SiO2(101) (α-cristobalite, single SiOH: 4.9 nm⁻²), Si atom (in a molecule with no bond to the surface; bonded to 3 H and N) of intact adsorbed SiH3(NEt2), surface coverage 0.61 nm⁻² by PBEsol ΔSCF on r²SCAN+rVV10 geometries (remark: not checked against measurements) => core-level Si 2p3/2 binding-energy shift (relative to Si bonded to 3 H and N in gaseous SiH3(NEt2)) 0.24 eV
HfO2 (amorphous, 6.7 surface OH per nm²), Si atom (bonded to 2 C and 2 Cl, and to O of the surface) of intact adsorbed SiMe2Cl2, surface coverage 0.84 nm⁻² by PBEsol ΔSCF on r²SCAN+rVV10 geometries (remark: not checked against measurements; one small patch, and a learned potential made the glass; at best metastable, as a reacted form is lower; a bond of the surface opens) => core-level Si 2p3/2 binding-energy shift (relative to Si bonded to 2 C and 2 Cl in gaseous SiMe2Cl2) -1.75 eV
clean Mo(110), Si atom (bonded to 3 O and C) of intact adsorbed (3-aminopropyl)triethoxysilane, surface coverage 0.65 nm⁻² by RPBE ΔSCF on r²SCAN+rVV10 geometries (remark: not checked against measurements) => core-level Si 2p3/2 binding-energy shift (relative to Si bonded to 3 O and C in gaseous APTES, after adding the adsorbate-free surface's work function) 0.28 eV
hydroxylated α-Al2O3 (0001) facet with bridge-bonded OH at a surface concentration of 15.3/nm², Si atom (in a molecule with no bond to the surface; bonded to 2 N and 2 C) of intact adsorbed SiMe2(NMe2)2, surface coverage 0.73 nm⁻² by r²SCAN ΔSCF on r²SCAN+rVV10 geometries (remark: not checked against measurements) => Si 2p3/2 BE shift vs. Si bonded to 2 N and 2 C in Me2Si(NMe2)2(g) -0.38 eV, initial-state part of the Si 2p3/2 shift (relative to Si bonded to 2 N and 2 C in gaseous SiMe2(NMe2)2) 0.37 eV, final-state (screening) part of the Si 2p3/2 shift (relative to Si bonded to 2 N and 2 C in gaseous SiMe2(NMe2)2) -0.75 eV